## RbAuGeS3 (space group C2/m)
r2SCAN+rVV10 results
electrons per atom (filled shells, Ge 4p): 2.2
electrons per atom (filled shells, S 3p): 4.7
band centre from the valence band top (filled shells, S 3p): -2.59 eV

## AuAs₂Te (space group No. 10)
r²SCAN results
electrons per atom (filled shells, Te 5s): 1.9
band centre from the Fermi level (filled shells, Te 5s): -11.67 eV
electrons per atom (filled shells, Te 5p): 3.9
band centre from the Fermi level (filled shells, Te 5p): -3.70 eV

## NdSe2 (space group P4/nmm)
r²SCAN results
electrons per atom (filled shells, Nd 5d): 1.9
electrons per atom (filled shells, Se 4p): 4.5
band centre from the Fermi level (filled shells, Se 4p): -3.16 eV

## Sr₂Ag₉Zn₆ (space group No. 191)
r²SCAN results
electrons per atom (filled shells, Ag 4d): 9.9
band centre from the Fermi level (filled shells, Ag 4d): -5.08 eV
electrons per atom (filled shells, Zn 3d): 10
band centre from the Fermi level (filled shells, Zn 3d): -7.55 eV

## Ti₂CoZn₂ (space group No. 139)
r²SCAN results
electrons per atom (filled shells, Ti 3d): 3.1
band centre from the Fermi level (filled shells, Ti 3d): -1.82 eV
electrons per atom (filled shells, Co 3d): 7.8
band centre from the Fermi level (filled shells, Co 3d): -2.55 eV
electrons per atom (filled shells, Zn 3d): 10
band centre from the Fermi level (filled shells, Zn 3d): -7.64 eV

## Hf₂MoAl (space group No. 225)
r²SCAN results
electrons per atom (filled shells, Hf 5d): 3.0
band centre from the Fermi level (filled shells, Hf 5d): -1.95 eV
electrons per atom (filled shells, Mo 4d): 5.5
band centre from the Fermi level (filled shells, Mo 4d): -1.54 eV
electrons per atom (filled shells, Al 3p): 2.4
band centre from the Fermi level (filled shells, Al 3p): -2.58 eV

## TlCuHgBr₄ (space group No. 11)
r2SCAN+rVV10 results
electrons per atom (filled shells, Tl 6s): 2.0
band centre from the valence band top (filled shells, Tl 6s): -4.03 eV
electrons per atom (filled shells, Tl 6p): 0.8
electrons per atom (filled shells, Cu 3d): 9.7
band centre from the valence band top (filled shells, Cu 3d): -1.28 eV
electrons per atom (filled shells, Hg 5d): 10

## SrIrZnGa (space group No. 160)
r²SCAN results
electrons per atom (filled shells, Ir 5d): 8.5
band centre from the Fermi level (filled shells, Ir 5d): -2.36 eV
electrons per atom (filled shells, Zn 3d): 10
band centre from the Fermi level (filled shells, Zn 3d): -7.45 eV
electrons per atom (filled shells, Ga 4s): 1.4
band centre from the Fermi level (filled shells, Ga 4s): -6.97 eV